Calculated properties

Within r²SCAN+rVV10, a Cs2Pt5GaP2(0 0 1) slab in P4/mmm, tetragonal is found to have a surface energy per unit area of 0.14 J/m2.
Within r²SCAN, a WB3(10-11) slab in P-3m1, trigonal is found to have a surface energy per unit area of 3.29 J/m2.